First-principles data

HISS predicts that an unsaturated Ga bond with As_2O back-bonds near the interface of Al$_2$O$_3$ on cation-terminated In$_{0.5}$Ga$_{0.5}$As(001) (0.5 Å into the In0.5Ga0.5As from interface 2, the lower cation-terminated (001) face of In0.5Ga0.5As against Al2O3, total charge -1, reaction: Ga-H + H in a bond of the channel → bare Ga + H2) (remark: one path at one site in one model; the bonds that change differ from those named; not checked against measurements) has a forward barrier of 1.12 eV, a reverse barrier of 0.73 eV and a reaction energy (final less initial state) of 0.39 eV.
r2SCAN predicts that an O vacancy near the interface of SiO2 on the polar faces of 4H-SiC (3.1 Å into the amorphous SiO2 from interface 1, the Si face, (0001), of 4H-SiC against SiO2, total charge 0, reaction: Si-Si + a free H atom → Si• + H-Si, or a bridge of H) (remark: one path at one site in one model; the reactants have a lower arrangement; not checked against measurements) has a forward barrier of 0.70 eV and a reaction energy (final less initial state) of -1.25 eV.